{"compound": "monoclinic Ta₂O₅", "space_group": "C2/m", "system": "+2.4% [100] uniaxial strain", "method": "GGA-PBEsol", "strain energy per atom [meV per atom]": 0.720, "uniaxial stress σ (positive in tension) [GPa]": 0.815}
{"compound": "tetragonal MgLa₂NiIn", "space_group": "P4/mmm", "system": "[110]–[001] shear strain: +1.5%", "method": "PET-OMat-S (machine-learned potential)", "strain energy per atom [meV per atom]": 0.356, "shearing stress [GPa]": 0.258}
{"compound": "rhombohedral TaNb₆Co₆", "space_group": "R-3m", "system": "+1.5% biaxial strain parallel to (10-10)", "method": "SevenNet-l3i5 (machine-learned potential)", "strain energy per atom [meV per atom]": 5.090, "⟨σ_∥⟩ (tension positive) [GPa]": 3.733}
{"compound": "rhombohedral Be₂BO₃H", "space_group": "R-3c", "system": "+1.5% biaxial strain parallel to (0001)", "method": "PET-OMat-S+D3(BJ) (machine-learned potential)", "strain energy per atom [meV per atom]": 5.569, "⟨σ_∥⟩ (tension positive) [GPa]": 6.087}